First-principles data

When a single W dopant replacing a host atom 2.3 Å under the Ru(10-11) surface is calculated with BEEF-vdW on rescaled rev-vdW-DF2 geometries (remark: the same calculation in rev-vdW-DF2 missed its lab check on pure metals), the substitution energy (W taken from solid W, Ru returned to solid Ru) is -0.52 eV and the segregation energy (from the like site 4.4 Å deep, negative if this site is favored) is -0.26 eV. We ran PBEsol on r2SCAN geometries on W on Ni's site in amorphous Ni50Zr50 (mean over sites) (remark: not checked against measurements; a learned potential made the glass; only 2 sites gave a value) and found that its substitution energy (against bulk W and bulk Ni) is 1.76 eV.